Computed values

r2SCAN predicts that OP2Si2 in Cmc21 has a computed band-gap energy of 1.57 eV.
PBEsol predicts that Si2Sn in Imma (on the lattice of GeSi2) has a computed band-gap energy of 0.00 eV.
GW (G0W0@PBE) predicts that Al2As3Ga in P3m1 (+1.5% biaxial strain in the (0001) plane) has a computed band-gap energy of 1.53 eV.
PBEsol predicts that AgAl in R-3m (-3% uniaxial strain along [1-100], other dimensions held) has a computed band-gap energy of 0.00 eV.